Calculated properties

Calculations on heavily doped GaSb (F-43m) with 3.12% substitution of Ga by Mg ([Mg] = 5.5×10²⁰ cm⁻³) (periodic array of neutral dopants, at the undoped r2SCAN+rVV10 lattice) with DFT-r2SCAN (remark: not checked against measurements) yield a calculated strain-only band gap change ΔE_g on doping of -0.033 eV.
With DFT-r2SCAN, we obtain for heavily doped GaAs (F-43m) with 1.56% substitution of Ga by Zr ([Zr] = 3.4×10²⁰ cm⁻³) (periodic array of neutral dopants, at the undoped r2SCAN lattice) (remark: not checked against measurements) a calculated strain-only band gap change ΔE_g on doping of -0.043 eV.
Calculations on heavily doped GaSb (F-43m) with 3.12% substitution of Sb by P ([P] = 5.5×10²⁰ cm⁻³) (periodic array of neutral dopants, at the undoped r2SCAN+rVV10 lattice) with DFT-r2SCAN (remark: not checked against measurements) yield a calculated strain-only band gap change ΔE_g on doping of 0.079 eV.
With DFT-r2SCAN, we obtain for heavily doped GaAs (F-43m) with 3.12% substitution of As by Sn ([Sn] = 6.9×10²⁰ cm⁻³) (periodic array of neutral dopants, at the undoped r2SCAN lattice) (remark: not checked against measurements) a calculated strain-only band gap change ΔE_g on doping of -0.069 eV.